Computed values

| Crystal | Symmetry | Case | experiment | Method | Remark | Result |
|---|---|---|---|---|---|---|
| Hf2PdAu3 | P4mm | - | - | GGA-PBEsol | - | lowest zone-center optical phonon frequency (negative if imaginary) 69.49 cm-1; phonon resistivity ρ_ph perpendicular to c at T = 300 K 13.94 μΩ·cm; c-axis ρ_e-ph at 300 K 81.47 μΩ·cm; dimensionless electron–phonon coupling λ_el-ph 0.193; 300 K electron mean free path 13.04 nm |
| MgZr3 | I4/mmm | +1.5% biaxial strain in the (001) plane, other dimensions held | - | EAM (force field) | without LO-TO splitting | highest phonon wavenumber at q = 0 (without LO–TO splitting) 284 cm-1 |
| CaCoPH | R3̄m | - | - | r²SCAN | - | volume 14 A^3/atom |
| ordered Ta₁.₅Nb₀.₅CN | Pmm2 | - | - | GGA-PBEsol | - | θ_D^el 580.4 K |
| ordered Cd₀.₂₅Zn₀.₇₅Te₀.₅S₀.₅ | Amm2 | - | - | HSE | - | computed band gap E_g 1.5 eV |
| TaIrGe | P-6m2 | - | - | GGA-PBEsol | - | bulk resistivity × MFP, c direction 20.23 10⁻¹⁶ Ω m² |
| Au₂CuSn | R3m | - | - | HSE | - | computed band gap E_g 0.0 eV |
| ReFePd | P3m1 | - | - | PET-OMat-S (machine-learned potential) | not the ground state; without LO-TO splitting | highest phonon wavenumber at q = 0 (without LO–TO splitting) 270 cm-1 |
| In6AlP4As3 | R3m | - | - | HSE | - | computed band gap E_g 1.1 eV |
| Ag2AsS3 | Imm2 | -1.5% biaxial strain in the (100) plane | - | PET-OMat-S (machine-learned potential) | - | lowest zone-center optical phonon frequency (negative if imaginary) 41.56 cm-1 |
| InB₂P₂Sb | P3m1 | - | - | GGA-PBEsol | without LO-TO splitting | highest phonon wavenumber at q = 0 (without LO–TO splitting) 698 cm-1 |
| ordered TaW₀.₅Mo₀.₅Se₄ | P3m1 | - | - | rVV10 | - | ΔE_f -0.6 eV/atom |
| CsRbHCl | R3m | +1.6% biaxial strain in the (0001) plane | - | HSE | - | a 4.701 Å; c 22.61 Å; volumetric mass density 2.933 g/cm^3; average nearest-neighbor distance 3.236 Å; shortest Rb–neighbor distance in the first coordination shell 3.182 Å; distance from rubidium to the furthest atom in its first coordination sphere 3.317 Å |
| MoRu | P4/nmm | - | - | GGA-PBEsol | - | mean density of states in a window of roughly ±0.2 eV centred on E_F 1.096 states/eV per atom; Fermi velocity averaged over the Fermi surface 3.394 10⁵ m/s; direction-averaged Drude plasma frequency 5.811 eV; basal-plane Drude plasma energy ħω_p 6.486 eV; orientation-averaged ρλ product 6.673 10⁻¹⁶ Ω m²; (ρλ)_ab 5.551 10⁻¹⁶ Ω m² |
| Ga₂AlB₂P₅ | Cm | - | - | SOGGA11 | - | ΔE_f -0.3 eV/atom |
| Nb₅Mn | Cmmm | - | - | HSE | - | θ_D^el 288.6 K |
| MoBr₆ | R3̄ | at 4 GPa | - | r2SCAN+rVV10 | - | relative volume change -12.59 % |
| LaYO₂H₂ | P4̄m2 | - | - | vdW-DF2 | doubtful: it includes the strain energy of another functional's geometry | ΔE_f -2.5 eV/atom |
| ordered In₀.₈Ga₀.₂P₀.₈Sb₀.₂ | Imm2 | at 3 GPa | - | GGA-PBEsol | - | lowest zone-center optical phonon frequency (negative if imaginary) 26.79 cm-1 |
| Lu₂SiO₅ | C2/c | - | - | SevenNet-l3i5 (machine-learned potential) | without LO-TO splitting | highest phonon wavenumber at q = 0 (without LO–TO splitting) 773 cm-1 |
| ordered CuTa₀.₂₅Nb₀.₇₅O₃ | C2 | - | - | r2SCAN+D3(BJ) | - | ΔE_f -2.2 eV/atom |
| NaIrF₆ | R3̄ | - | - | r²SCAN | doubtful: two programs disagree under PBEsol | volume 14 A^3/atom |
| monoclinic Ga₂O₃ | - | at 10 GPa | Ga2O3 (C2/m): a = 4.982, c = 13.433 Å (298 K, on the paper's own axes); Ga2O3 (β, C2/m) at ambient pressure: density 5.863 g/cm³ | r²SCAN | - | a 11.99 Å; lattice parameter b 3.004 Å; c 5.755 Å; volumetric mass density 6.187 g/cm^3; average nearest-neighbor distance 1.843 Å; shortest Ga–neighbor distance in the first coordination shell 1.819 Å |
| ordered YAl₀.₅In₀.₅O₃ | Cm | - | - | vdW-DF2 | - | computed minimum direct band gap 2.856 eV |